DFT results

We ran r2SCAN on AuInAg2 in P4mm, No. 99 and found that its volume is 18.8 Å³ per atom.
When L10 FePt in P4/mmm (at 6 GPa) is calculated with LDA (remark: without LO-TO splitting), the highest phonon wavenumber at q = 0 (without LO–TO splitting) is 253 1/cm.
We ran r2SCAN+D3(BJ) on PdO2 in P-3m1 and found that its electron effective mass m* is 0.74 m0.
We ran LDA on MgCN2 in R-3m and found that its volume is 10.6 Å³ per atom.
When Y2Pd4SnSi3 in Amm2, No. 38 (constrained to the Y2Mn4SnSi3 lattice) is calculated with PBEsol, the average DOS within approximately ±0.2 eV of the Fermi level is 0.599 states/eV per atom.
When Li7TaO6 in R3, No. 146 (ε_biax = -0.75% in the (11-20) plane) is calculated with r2SCAN+SOC, the computed energy band gap is 4.97 eV.
When TaW2Ti in Imm2 is calculated with HSEsol, the volume is 16.1 Å³ per atom.
We ran r2SCAN on BaZn4Ge2Si in P4/mmm and found that its intrinsic resistivity at 300 K is 44.3 μΩ-cm.